Simulation summary

| compound | system | functional | remark | ¹H a_iso [MHz] | smallest-magnitude eigenvalue of the ¹H hyperfine matrix [MHz] | principal hyperfine parameter A_ii of ¹H (second largest in magnitude) [MHz] | largest-magnitude principal value of the ¹H hyperfine tensor [MHz] |
|---|---|---|---|---|---|---|---|
| amorphous InGaZnO4 (cooled at 270 K/ps) | H atom (neighbours Ga at 1.62 Å (which has 3 O), In at 2.14 Å (4 O); nearest O at 2.78 and 2.81 Å) at an O vacancy holding one H (charge 0; as H on metal; the missing O was bonded to 2 In and 1 Ga; nearest metals Ga at 1.7 Å, In at 2.3 Å, In at 3.3 Å, Ga at 3.5 Å and Zn at 3.7 Å) | r2SCAN | not checked against measurements; a learned potential made the glass; this form is never the stable one in HSE06 | 14.6 | 12.2 | 12.4 | 19.2 |